Simulation summary

- Nb3SeS3 (space group P63/m): r2SCAN+rVV10, from the Fermi surface ⟨ω_p⟩ 1.62 eV
- BaCaSn (space group Pnma): r²SCAN a-axis lattice thermal conductivity at 300 K (r2SCAN, phonon BTE) 1.50 W/(m·K), lattice thermal cond. κ_latt ∥ b (T = 300 K, r2SCAN, Boltzmann eq.) 1.78 W/(m·K), c-axis κ_lat at 300 K from first-principles Boltzmann transport (r²SCAN) 1.50 W/(m·K), phonon MFP at 50% of cumulative κ_L at 300 K from the Boltzmann transport equation with r2SCAN 26.1 nm, isotropic average of the lattice thermal conductivity tensor at 300 K without isotopic disorder (phonon Boltzmann equation, r2SCAN meta-GGA) 1.61 W/(m·K), four-phonon scattering fraction for heat-carrying modes at 300 K from the Boltzmann transport equation with r2SCAN 11.0 %
- Sc2SbS (space group Pnma): r²SCAN bulk resistivity times mean free path, ρ_0λ 35.0 10⁻¹⁶ Ω m², ρ_0λ along the optimal transport axis 26.3 10⁻¹⁶ Ω m², ρλ figure of merit along the least favorable axis 78.6 10⁻¹⁶ Ω m², current spin polarization P (majority minus minority) 0.00 %
- Cu2CdSnTe3S (space group Cm): r2SCAN+rVV10 bulk modulus 56 GPa
- NbO(AsO4) (space group P4/n), temperature: 300: Boltzmann equation in the hybrid HSE06 average lattice thermal conductivity at 300 K from the Boltzmann transport equation (HSE06) 8.02 W/(m·K), lattice contribution to the thermal conductivity at 300 K, minimized over direction (Boltzmann equation, HSE06 hybrid functional) 4.45 W/(m·K), max-to-min anisotropy ratio of the phonon thermal conductivity at 300 K from HSE06 BTE calculations 2.20, average phonon linewidth-to-frequency ratio at 300 K from the Boltzmann transport equation with HSE06 1.50 %, wave-like tunneling fraction of κ_L at 300 K from the Boltzmann transport equation with HSE06 4.00 %
- struvite-type TlMgPO4·6H2O: an optimally tuned hybrid with spin-orbit coupling calculated bandgap 7.4 eV
- ZnSc2Se4 spinel: r²SCAN ΔH_f -1.6 eV per atom
- antiperovskite Sr3GeO (space group Pnma): r2SCAN+rVV10 calculated bandgap 0.6 eV
- cubic TiC: r²SCAN current spin polarization P (majority minus minority) 0.00 %, minimum plasma energy ħω_p over all directions 3.89 eV, largest plasma energy ħω_p along any direction 3.89 eV, bulk resistivity times mean free path, ρ_0λ 23.2 10⁻¹⁶ Ω m², ρ_0λ along the optimal transport axis 23.2 10⁻¹⁶ Ω m², ρλ figure of merit along the least favorable axis 23.2 10⁻¹⁶ Ω m²
- Nb2NiSi2 (space group P4/mbm): r²SCAN G 105 GPa, Young modulus 269 GPa
- perovskite DyGaO3: a fit to the RPA's screening (on r2SCAN's bands) screening parameter μ 1.47 Å⁻¹
- ordered MgTe0.8S0.2 (space group I-4m2): Boltzmann equation in r2SCAN+rVV10 fraction of the phonon thermal conductivity carried by interband tunneling at 300 K (r2SCAN BTE) 1.29 %, ratio of largest to smallest principal lattice thermal conductivity at 300 K from the phonon Boltzmann equation at the r²SCAN level 1.54, minimum over directions of the lattice thermal conductivity κ_l at 300 K from r2SCAN Boltzmann transport 5.59 W/(m·K), average phonon broadening relative to mode frequency at 300 K from the BTE with the r2SCAN functional 0.91 %, average lattice thermal conductivity at 300 K (r2SCAN+rVV10) 7.62 W/(m·K)
- Ba3In2Te2S4 (space group Imm2): r²SCAN G 14 GPa, Young modulus 38 GPa
- Sr2P2S6 (space group P21/c), (100) slab: r²SCAN surface energy 0.3 J m⁻²
- Hf3Al4C6 (space group R-3m): anisotropic Eliashberg theory in r2SCAN Tc within anisotropic Migdal-Eliashberg theory at the r2SCAN level 0.0 K
- MnZrO3 (space group R3c): r2SCANh ΔH_f -3.0 eV per atom
- TlAsF6 (space group R-3), (10-10) surface: r2SCAN+rVV10 surface energy 0.2 J m⁻²
- ScSbS3 (space group Pnma): HSE06+D3 ΔH_f -1.3 eV per atom
- KRhAs (space group P4/nmm): rev-vdW-DF2 volumetric mass density 4.38 g/cm^3, decomposition energy ΔE_d (compound minus competing phases) -11 meV/atom, electronic DOS g(E_F) 0.58 per eV per atom
- LiBa2Fe2N3 (space group C2/c): r²SCAN maximum magnetic moment on an individual atom 2.48 μ_B, magnetisation μ_0M 0.00 T, min(E_non-FM) − E_FM -435 meV per magnetic atom
- PbTi2O5 (space group Pmmn): HSE V/N 14 Å³/atom
- ScAlCO (space group P63mc): phonons at Γ and the response to a field (r2SCAN) low-frequency dielectric constant used as input to AMSET 19.2, effective polar optical phonon energy ħω_po 81 meV
- LaZnPO (space group P4/nmm): r²SCAN V/N 18 Å³/atom
- GdGaCl (space group P-3m1): Boltzmann equation in r2SCAN+rVV10 (remark: without scattering by electrons or spins) ratio of largest to smallest principal lattice thermal conductivity at 300 K from the phonon Boltzmann equation at the r²SCAN level 9.99, minimum over directions of the lattice thermal conductivity κ_l at 300 K from r2SCAN Boltzmann transport 0.91 W/(m·K), average lattice thermal conductivity at 300 K (r2SCAN+rVV10) 6.37 W/(m·K)